First-principles data

DFT-PBEsol run on tetragonal barium peroxide, ε_biax = -2.4% in the (001) plane (remark: doubtful) finished: smallest first-neighbour distance of barium = 2.679 angstrom